compound, symmetry, system, theory, remark, result
Rh₄SbSn₃Sr₂, P4̄m2, "neutral missing tin atom (V_{Sn}) (4-fold site), vs. pure elements, 30 atoms/cell", r2SCAN, -, defect formation energy 1.8 eV
HfAs, Cmcm, "(110) surface, 10.0 Å film", r2SCAN, -, work function 4.4 eV
Ga7P2As3Sb2, P1, "Cd substituting for Ga (site 7 of 7), 1 in 14", HSE06, doubtful, net spin moment of the cell 0.000 μB; largest spin moment on one atom 0.000 μB
CuIr₂O₆, P4₂/mnm, "fluorine replacing oxygen (F_{O}) (site 1 of 2), site fraction 1/24", vdW-DF3-opt1, -, density of states within about 0.4 eV of the Fermi level 0.680 states/eV per atom
HfTi2Te6, P-31m, "sheet, 4 layers", rVV10, -, computed band gap 0.0 eV
NiO₂ (nickel(IV) oxide), P6₃mc, "freestanding sheet, N = 2 layers", r²SCAN+D3(BJ), -, electron affinity 7.0 eV
N₈Ti₃Zr₅, Cmm2, "tantalum replacing zirconium (Ta_{Zr}) (site 1 of 4), site fraction 1/10", r²SCAN+SOC, -, density of states within about 0.4 eV of the Fermi level 0.377 states/eV per atom
Pd₂TiZn, I4/mmm, "vanadium replacing titanium, site fraction 1/8", PBEsol, -, substitution energy 1.2 eV
As₄B₅Ga₃N₄, Cm, "neutral gallium-on-arsenic antisite (Ga_{As}) (site 4 of 4), 32-atom supercell", HSE06, -, density of states within about 0.4 eV of the Fermi level 0.037 states/eV per atom
AuPd₂Te₆, P3̄1m, "neutral palladium-on-tellurium antisite (Pd_{Te}), 27-atom supercell", r2SCAN, -, mean outward shift of the defect site's first shell of neighbours -0.104 Å; largest shift of a host atom 0.426 Å
CHf₆N₂, P3̄1m, "neutral missing nitrogen atom (V_{N}), 27-atom supercell", HSE06, -, density of states within about 0.4 eV of the Fermi level 0.539 states/eV per atom
AgPd₄Sc₃, R3̄m, "nickel replacing palladium (Ni_{Pd}) (next to 3 Ag, 6 Pd and 5 Sc), site fraction 1/16", r2SCAN, -, lattice constant a 4.602 Å; lattice constant c 22.36 Å; mean distance from the doped site to its 14 nearest neighbours 2.979 Å; change in volume per atom -0.825 %
Ni₂PdPtSi₂, P4mm, -, vdW-DF2, -, density of states within about 0.4 eV of the Fermi level 0.250 states/eV per atom
InNSc₂, Cmcm, "neutral missing scandium atom (V_{Sc}) (4-fold site), 32-atom supercell", r2SCAN, -, mean outward shift of the defect site's first shell of neighbours 0.133 Å; largest shift of a host atom 0.170 Å
Al₈Mo₂Nb, -, "(100)-oriented film, thickness ≈ 14 Å, indices referred to the ordered cell, Co substituted for the outermost Al", HSE06, -, work function 4.6 eV
BaLa₂O₆Ru, R3̄, "hafnium replacing lanthanum (Hf_{La}), site fraction 1/8", LDA, doubtful: it includes the strain energy of another functional's geometry, substitution energy -0.4 eV